Simulation summary

[r2SCAN+rVV10] Si(111), with one H on each top Si atom, etch step (*Si)SiF3 + F(g) → *Si• + SiF4(g) (F• breaking the last Si-Si back bond; once the site has reacted with 2 HF), 1.15 nm² cell: zero-point correction to the reaction energy (from the separated reactants to the separated products) = 0.05 eV
[r2SCAN+rVV10] otherwise clean Si(001)-2×1, reaction GeH3* → GeH2* + H* (decomposition of an adsorbed fragment; the group's H moves to a surface Si atom that is three or more bonds from its site, and its Ge atom bonds to a surface Si atom that is two bonds from its site) at the two atoms of one dimer (Ge-GeH3 and Ge-H), 2.36 nm² cell (remark: a bare dimer is flat rather than buckled in some state): zero-point correction to the reaction energy = 0.02 eV